Crystal, Space group, System, Method, Calculated bandgap energy [eV]
cubic WSTe, F-43m, on the lattice of SnSTe, DFT-HSE06, 0.00
MgZn4Se3Te2, Cm, -, DFT-HSE06, 2.21